First-principles data

| formula | case | theory | remark | result |
|---|---|---|---|---|
| elementary step NH3* → NH2* + H* on Cl-covered Mo(321) with 7.2 preadsorbed Cl atoms per nm² | slab cell with a surface area of 1.11 nm² | optB88-vdW//rev-vdW-DF2 | the same calculation in rev-vdW-DF2 missed its lab check on clean surfaces' barriers | Ea from the adsorbed reactant 1.09 eV; activation barrier for the back reaction starting from separately adsorbed products 1.70 eV; ΔEa,app (covered − clean), with gas-phase reference states 0.40 eV |
| the reaction Ir(cod)(Cp)* → Ir(cyclo[CCH2CH2CHCHCH2CH2CH])(Cp)* + H* on Ir(111) precovered with 5.6 CO per nm² | 1.61 nm² cell, cod: 1,5-cyclooctadiene | RPBE//rev-vdW-DF2 | the reactant is unbound in this method, so this means little | Ea from the adsorbed reactant 1.55 eV |